| Compound | Space group | System | Functional | Conduction band minimum below the vacuum level [eV] |
|---|---|---|---|---|
| hexagonal As1 Cs1 Zn1 | P-6m2, hexagonal | (11-20) slab, thickness t = 8.4 Å | vdW-DF3-opt1 | 2.3 |
| CdHgTe2 | P3m1 | (11-20) surface, 6.9 Å film | r2SCAN meta-GGA | 3.8 |
| trigonal cobalt(III) chloride | P-31m, trigonal | two-dimensional (2D) nanosheet, 3-layer | HSE06 hybrid DFT | 4.9 |
| Ag2GeO3 | Cmc21 | (100) surface, 9.7 Å film | HSE06 hybrid DFT | 4.4 |